Calculated properties

1. beta-SbBr3 (111): r2SCAN+rVV10 surface energy γ 0.1 J/m²
2. Fe5Al3 (211) [Im-3m]: r²SCAN (remark: perhaps lowered by a distortion) surface energy γ 2.0 J/m²
3. Li2CuF4 (010) [Pc]: r²SCAN surface energy γ 0.4 J/m²
4. Cu4Au3Zn (112) [P4/mmm]: r²SCAN surface energy γ 1.1 J/m²
5. Ca6Sn2NF (331) [Fm-3m]: r²SCAN (remark: may be polar) surface energy γ 0.9 J/m²
6. Pd3CuGa (001) [Cmcm]: r²SCAN surface energy γ 1.5 J/m²
7. Mo3Si4 (103) [I4/mmm]: r²SCAN surface energy γ 2.5 J/m²
8. Hf3AlN [Cmcm], (130) surface: r²SCAN surface energy γ 1.9 J/m²
9. η-Ti3Zn3O (311): r²SCAN surface energy γ 1.9 J/m²
10. Sc2CdGe2 (110) [P4/mbm]: r²SCAN surface energy γ 1.2 J/m²
11. La4Pb2Bi (321) [I-42d]: r2SCAN+rVV10 surface energy γ 1.0 J/m²
12. Pd3Ag5 (221) [Cmmm]: r²SCAN surface energy γ 1.1 J/m²